{"formula": "α-cristobalite SiO2(101) with a surface Cl concentration of 4.9 × 10¹⁴ atoms/cm²", "case": "etch step (*O)3SiCl + Cl2(g) → (*O)2SiCl2 + *OCl (Cl2 breaking the Si-O back bond), computational cell spanning 1.63 nm² in the surface plane", "xc": "transition-state theory on RPBE//r²SCAN+rVV10", "remark": "r2SCAN+rVV10 missed its lab check on barriers; a lower path may exist", "common logarithm of the rate in s⁻¹ per empty site for crossing the barrier from the gas at 1 Torr and 25 °C": -56.8, "common logarithm of the rate in s⁻¹ per empty site for crossing the barrier from the gas at 1 Torr and 250 °C": -31.7, "common logarithm of the rate in s⁻¹ per empty site for crossing the barrier from the gas at 1 Torr and 600 °C": -18.1}
{"formula": "β-Si3N4(0001) with 6.0 Si-H and 6.0 NH per nm²", "case": "etch step (*N)2(*NH)SiH + HF(g) → (*N)(*NH)SiHF + *NH (HF breaking the Si-N back bond (to *N)), 1.50 nm² cell", "xc": "transition-state theory on RPBE//r²SCAN+rVV10", "remark": "r2SCAN+rVV10 missed its lab check on barriers", "common logarithm of the rate in s⁻¹ per empty site for crossing the barrier from the gas at 1 Torr and 25 °C": -12.6, "common logarithm of the rate in s⁻¹ per empty site for crossing the barrier from the gas at 1 Torr and 250 °C": -6.3, "common logarithm of the rate in s⁻¹ per empty site for crossing the barrier from the gas at 1 Torr and 600 °C": -3.0}
{"formula": "Ge(100)(2×1) with two Cl atoms per dimer (one on each Ge)", "case": "etch step (*Ge)2GeCl2 + HF(g) → (*Ge)GeCl2F + *GeH (HF breaking the Ge-Ge back bond; once the site has reacted with 1 Cl2), computational cell spanning 1.28 nm² in the surface plane", "xc": "transition-state theory on HSE06-D3(BJ)//r²SCAN+rVV10 with a ωB97M-V cluster correction", "remark": "r2SCAN+rVV10 missed its lab check on barriers; includes the strain of a crowded layer", "common logarithm of the rate in s⁻¹ per empty site for crossing the barrier from the gas at 1 Torr and 25 °C": -14.3, "common logarithm of the rate in s⁻¹ per empty site for crossing the barrier from the gas at 1 Torr and 250 °C": -6.5, "common logarithm of the rate in s⁻¹ per empty site for crossing the barrier from the gas at 1 Torr and 600 °C": -2.1, "log10 of the rate constant in s⁻¹ for reaction from the adsorbed state at 25 °C": -9.3, "log10 of the rate constant in s⁻¹ for reaction from the adsorbed state at 250 °C": 0.7, "log10 of the rate constant in s⁻¹ for reaction from the adsorbed state at 600 °C": 6.0}
{"formula": "Si(001) 2x1 (rest of the surface covered with Cl)", "case": "reaction Si3H8(g) → Si3H7* + H* (dissociative adsorption) at the two atoms of one dimer (bare Si and bare Si), calculated in a cell of 2.36 square nanometers", "xc": "transition-state theory on HSE06-D3(BJ)//r²SCAN+rVV10", "remark": "r2SCAN+rVV10 missed its lab check on barriers", "log_10 r for barrier crossing from the gas phase (r in s⁻¹ per unoccupied site, p = 1 Torr, T = 400 °C)": 4.6, "log_10 r for barrier crossing from the gas phase (r in s⁻¹ per unoccupied site, p = 1 Torr, T = 600 °C)": 3.7, "log_10 r for barrier crossing from the gas phase (r in s⁻¹ per unoccupied site, p = 1 Torr, T = 800 °C)": 3.1, "log_10 r for barrier crossing from the gas phase (r in s⁻¹ per unoccupied site, p = 1 Torr, T = 1000 °C)": 2.8, "log10 of the rate constant (s⁻¹) for reaction from the adsorbed state at 400 °C": 10.5, "log10 of the rate constant (s⁻¹) for reaction from the adsorbed state at 600 °C": 10.9}
{"formula": "(100)-oriented Si0.5Ge0.5 with a 2×1 surface whose dimer atoms each carry one H", "case": "etch step H2O2(g) → H2O (near the surface, with no covalent bond to it) + O (on the site's neighbour Si and a further Ge), with the surface's Si-Ge parted (the first reaction of H2O2 near the Si-Si back bond of (*Ge)(*GeH)(*Si)SiH), near the site: one Si that starts bonded to Si at 2.36, Si at 2.36, Si at 2.39 and Ge at 2.41 Å, 1.22 nm² cell", "xc": "transition-state theory on r²SCAN+rVV10", "remark": "this method missed its lab check on barriers; another bond may react more easily; one random arrangement of the alloy", "common logarithm of the rate in s⁻¹ per empty site for crossing the barrier from the gas at 1 Torr and 25 °C": -3.8, "common logarithm of the rate in s⁻¹ per empty site for crossing the barrier from the gas at 1 Torr and 250 °C": -0.9, "common logarithm of the rate in s⁻¹ per empty site for crossing the barrier from the gas at 1 Torr and 600 °C": 0.8, "log10 of the rate constant in s⁻¹ for reaction from the adsorbed state at 25 °C": 1.5, "log10 of the rate constant in s⁻¹ for reaction from the adsorbed state at 250 °C": 6.3, "log10 of the rate constant in s⁻¹ for reaction from the adsorbed state at 600 °C": 8.8}
{"formula": "(0001) surface of α-Al2O3, hydroxylated with 15.3 bridging OH per nm²", "case": "reaction O-H* + TiBr4 → O-TiBr3* + HBr (first ligand exchange), calculated in a cell of 1.37 square nanometers", "xc": "transition-state theory on RPBE//r²SCAN+rVV10", "remark": "r2SCAN+rVV10 missed its lab check on barriers; this method's largest rise lies between other states", "log_10 r for barrier crossing from the gas phase (r in s⁻¹ per unoccupied site, p = 1 Torr, T = 300 °C)": -8.7, "log_10 r for barrier crossing from the gas phase (r in s⁻¹ per unoccupied site, p = 1 Torr, T = 400 °C)": -7.3}
{"formula": "Ge(001)-(2×1)-Cl surface", "case": "reaction Si2H6(g) + Cl* → SiH3* + SiH3Cl(g) (exchange with a surface group; the two bonds swap partners) at a surface Sn atom next to Ge, cell cross-section 2.56 nm² parallel to the surface", "xc": "transition-state theory on ωB97M-V//r²SCAN+rVV10", "remark": "not checked against measurements", "lg(r/s⁻¹) per free surface site, gas → TS, 1 Torr, 300 °C": -14.5, "lg(r/s⁻¹) per free surface site, gas → TS, 1 Torr, 400 °C": -12.1, "lg(r/s⁻¹) per free surface site, gas → TS, 1 Torr, 500 °C": -10.3, "log10 of the rate constant in s⁻¹ from the adsorbed state at 300 °C": -6.6, "log10 of the rate constant in s⁻¹ from the adsorbed state at 400 °C": -3.8, "log10 of the rate constant in s⁻¹ from the adsorbed state at 500 °C": -1.7}